DFT results

Sn₂PtS₂Se₄ in P3m1, trigonal by r2SCAN+rVV10 => electron band mass 0.39 m0
Sc₂YGaN₄ in R3m, rhombohedral by vdW-DF3-opt1 => electron band mass 0.33 m0
CsPdI₃ in C2/m, monoclinic by v2-sregTM (remark: doubtful) => electron band mass 3.63 m0
MgPb₃SeSTe₂ in Pm, monoclinic by PBEsol => electron band mass 0.28 m0